gas-phase DI channel e⁻ + GeH₃Cl → 2e⁻ + GeH₃⁺ + Cl; B2GP-PLYP-D3(BJ)//ωB97X-D3(BJ) (remark: not checked against measurements); thermochemical threshold energy at 0 K: 11.98 eV
gas-phase dissociative electron attachment e⁻ + nPrOH → nPr + OH⁻, parent molecule: 1-propanol; r2SCAN-D4//ωB97X-D3(BJ) (remark: not checked against measurements); thermochemical threshold energy at 0 K: 2.07 eV